First-principles data

compound	system	method	remark	defect concentration giving Δκ$_L$/κ$_L$,0 = −10% at 300 K [cm^-3]	defect concentration giving Δκ$_L$/κ$_L$,0 = −50% at 300 K [cm^-3]
4H-carborundum	Ga incorporated on the C sublattice (Ga$_\text{C}$), 4H polytype, C(h) site, q = -1, no phonon-carrier scattering, directionally averaged	r2SCAN + T-matrix and Boltzmann transport	this method missed its lab check on dopants that give free carriers; the defect's scattering is probably a little low	2.2e+18	5.4e+19